Q: What does r²SCAN on HSE06 geometries give for the Ca-Cl pair (Ca$_\text{Ga}$–Cl$_\text{O}$) in β-Ga$_2$O$_3$ (charge +1, spin 1/2, on the O site with 3 Ga at a mean 1.91 Å and the Ga site with 6 O at a mean 2.00 Å, about C1 symmetry, nucleus: Ga with 4 O at 1.81 to 1.91 Å, 1.91 Å from the atom with the most spin) (remark: the isotropic part lacks core polarization; in a test radical the isotropic part was over 25% off the all-electron value)?
A: The A$_{iso}$(⁶⁹Ga) is -81.7 MHz and the b(⁶⁹Ga) (axial hf term, A∥ = a + 2b) is 1.83 MHz.

Task: estimate the r²SCAN+rVV10 result for the reaction Si-CH3 + CH3OH → Si-OCH3 + CH4 of one molecule with one Si-CH3 bond in organosilica glass (SiCOH) with Si:CH3 = 3:1 (model composition Si$_{30}$C$_{10}$O$_{55}$H$_{30}$) (attack on Si bonded to 3 O and 1 C, cleaving one typical 1.84 Å bond to C that carries 3 H and 1 Si, at 109°, 111° and 112° to that bond) (remark: this method missed its lab check on reaction energies; the glass is a bond-switching model).
Answer: ΔG$_{rxn}$ (25 °C, gas-phase byproduct, each gas at 1 bar) -1.20 eV, ΔG$_{rxn}$ (400 °C, gas-phase byproduct, each gas at 1 bar) -1.11 eV and ΔG$_{rxn}$ (900 °C, gas-phase byproduct, each gas at 1 bar) -0.97 eV

Task: estimate the HSE06 on r²SCAN geometries result for an O atom (bonded to 4 In; 2.76 Å from the defect) at two interstitial H from a split H2 (charge 0; as one H on metal and a hydroxyl; the metals nearest to either H are In at 1.8 Å, In at 2.6 Å, In at 2.6 Å, In at 2.6 Å and In at 2.7 Å) in amorphous oxide with a metal composition of In:Ga:Zn = 4:1:1 (remark: such values missed their lab check; a learned potential made the glass; the sign means little, as η is near 1).
Answer: ¹⁷O C_Q -3.80 MHz

Task: estimate the r2SCAN meta-GGA result for an O atom (bonded to 2 In and 2 Ga; 3.02 Å from the defect) at interstitial H (charge -1; as H on metal; nearest metals In at 1.9 Å, In at 2.0 Å, Ga at 3.2 Å, Ga at 3.2 Å and In at 3.5 Å) in indium gallium oxide (amorphous, 1 In per 2 Ga) (remark: such values missed their lab check; a learned potential made the glass; usually not the lowest form at this charge; includes a lasting rearrangement of the glass).
Answer: ¹⁷O C_Q 2.36 MHz and asymmetry parameter η of the electric field gradient tensor 0.28

Task: estimate the HSE06 (partly with r²SCAN force constants) + T-matrix and Boltzmann transport result for substitutional La (La$_\text{C}$) in diamond (C) (neutral charge state, 1 unpaired electron, defect concentration 1 × 10²⁰ cm⁻³) (remark: the same calculation in r2SCAN missed its lab check; leaves out scattering by the defect's spin or reorientation; rough, as its electronic state depends on the k-points; the force constants are rough).
Answer: lattice thermal conductivity (T = 300 K, boundary mean free path Λ$_b$ = 20 nm) 59.2 W m-1 K-1, lattice thermal conductivity (T = 300 K, boundary mean free path Λ$_b$ = 100 nm) 147 W m-1 K-1 and lattice thermal conductivity (T = 300 K, boundary mean free path Λ$_b$ = 1000 nm) 248 W m-1 K-1

Q: What does HSEsol give for a Ga antisite on the Sb site (Ga$_\text{Sb}$) in GaSb (lowest-energy configuration for each charge state) (remark: not checked against measurements)?
A: The min eig(P$_{ij}$), elastic dipole tensor, q = -1, E$_F$ − E$_{VBM}$ = 0 (positive for expansion) is -7.3 eV, the elastic dipole P$_{mid}$ (intermediate eigenvalue, positive for outward expansion of the crystal), charge -1, E$_F$ = VBM is -1.0 eV and the most positive principal value of the elastic dipole tensor for charge state -1, Fermi level pinned at the VBM (positive for an expansive defect) is -1.0 eV.

Task: estimate the r²SCAN+rVV10 result for a single niobium atom on the (100) face of copper.
Answer: nearest-neighbour distance to Cu at the preferred adsorption site 2.52 Å, elevation above the unadsorbed surface's outermost atom at the energetically lowest site 1.75 Å, Bader charge in the most favourable adsorption site 0.66 e and absolute value of the Hirshfeld-projected spin moment on the adatom, most stable site 2.40 μ_B

Task: estimate the BEEF-vdW on rev-vdW-DF2 geometries result for an ordered monolayer of the thiol C11H24S (R-SH → RS* + ½ H2, R = undecyl) on clean NiAl(110) (remark: this kind of calculation missed its lab check).
Answer: molecular surface concentration (3.46 or 4.33, whichever has the lower energy per molecule) 3.46 molecules/nm²

Q: What does DD-r²SCAN give for the C-vacancy pair (C$_\text{O}$–Vac$_\text{O}$) in monoclinic HfO$_2$ (on O bonded to 4 Hf at 2.20 Å on average and O bonded to 3 Hf at 2.08 Å on average, magnetization 0 μB per cell at charge +2 and 1 μB per cell at charge +1, not the lowest-energy form at charge +2) (remark: one charge is never the lowest (negative U); a lower electronic state was found; one vibration describes it poorly; the host also self-traps holes; such values missed their lab check)?
A: The PL FWHM (0 K, hole capture, initial charge +1) is 0.43 eV.

Q: What does r2SCAN meta-GGA give for a Si vacancy decorated with 4 H atoms near the interface of Si$_3$N$_4$ on Si(001) (1.2 Å on the silicon side of interface no. 1) (remark: one site in one model; this method missed its lab check)?
A: The Si–H bond length in charge state 0 is 1.474 Å, the harmonic ν(Si-H) at charge state 0 is 2287 cm-1, the anharmonic Si–H stretch-mode frequency at charge state 0 is 2224 cm-1, the harmonic ω(Si-D) at charge state 0 is 1645 cm-1 and the anharmonic Si-D stretching frequency, charge state 0 is 1613 cm-1.

Q: What does r2SCAN meta-GGA give for the B-P pair (B$_\text{Ga}$–P$_\text{N}$) in GaN (charge 0, Cs symmetry, local vibrational mode: the 5th highest of 7, in a phonon gap)?
A: The fraction of the mode's kinetic energy on one N atom 1.65 Å from the defect B atom is 0.02.

Q: What does PBEsol on rescaled r²SCAN geometries give for a freestanding 2.9-nm-thick (100)-oriented thin film of TaC in Fm$\bar{3}$m (13-layer slab at 300 K, current in the [001] direction) (remark: not checked against measurements)?
A: The conductance per unit width in the ballistic limit is 34.0 G₀/nm, the ballistic conductance per unit cross-sectional area is 0.913 ×10¹⁵ S/m², the ratio of ballistic conductance per cross-sectional area to that of the bulk is 0.961 and the σ/σ$_{bulk}$ in the constant relaxation time approximation with τ = τ$_{bulk}$ is 0.874.

Q: What does rev-vdW-DF2//r²SCAN+rVV10 give for the reaction HCl(g) → Cl(surface) + 1/2 H2(g) on Ta(110) + 9.8 Cl/nm² (adsorbed on the bare surface) (surface unit cell of 0.92 nm²) (remark: r2SCAN+rVV10 missed its lab check)?
A: The avg. reaction energy, zero to current coverage is -2.19 eV.

Task: estimate the HSE06 on r²SCAN+rVV10 geometries result for layered hexagonal AlN co-doped with 25 cat% Ca and 25 cat% Sn, held flat (relaxed lattice parameters and positions (zero stress), one Al$_{24}$Ca$_{12}$Sn$_{12}$N$_{48}$ SQS, no configurational averaging) (remark: not checked against measurements).
Answer: energy difference from the wurtzite phase, E − E$_{wurtzite}$ 213.7 meV per formula unit

Q: What does HISS give for an O vacancy with 2 N in place of 2 O beside it near the interface of amorphous HfO$_2$ on amorphous In$_2$O$_3$ (1.0 Å from interface 1 on the amorphous HfO$_2$ side) (remark: one site in one model; one charge is only metastable; involves a charge at which two N have bonded as N2 or its anion; the defect moves or rebonds away from this site; a nearby site is lower; a lower state of another sort isn't counted; includes a wider rearrangement of the stack; an unsure charge correction; its depth differs with its charge; the same calculation in HSE06 missed its lab check)?
A: The +5/+4 trap level above the valence band edge of amorphous In$_2$O$_3$ is 5.04 eV.

Task: estimate the r2SCAN meta-GGA result for a Ga atom (bonded to 4 O; 2.86 Å from the defect) at interstitial H (charge -1; as H on metal; nearest metals Ga at 1.5 Å, Ga at 2.5 Å, Ga at 2.8 Å, Ga at 2.9 Å and Ga at 2.9 Å) in amorphous Ga-Zn oxide (Ga:Zn = 5:1) (remark: not checked against measurements; a learned potential made the glass; usually not the lowest form at this charge; includes a lasting rearrangement of the glass; without the cell's charged background, about 0.2 eV higher per unit of positive charge; with the core hole its sign may differ).
Answer: initial-state Ga 1s core-level binding energy shift relative to the Ga average in the defect-free film 0.15 eV and Ga 1s binding energy shift in the initial-state approximation, relative to the same atom without the defect -0.11 eV